- Bi₂Sn₃Se₆ in R3̄m: r2SCAN+rVV10 shifted to the HSE06 gap refractive index in the long-wavelength limit 5.10, optical dielectric constant 26.0, refractive index at a wavelength of 589 nm 5.56, birefringence Δn at long wavelengths 0.172, optical birefringence at 589 nm 0.798, direct absorption edge (α = 1 μm⁻¹) 0.59 eV
- YSc6Zr2 in P-6m2: r²SCAN 4d-projected local density of states at the Fermi level per eV per yttrium atom 0.61, 3d-projected local density of states at the Fermi level per eV per scandium atom 0.68, 4d-projected local density of states at the Fermi level per eV per zirconium atom 1.03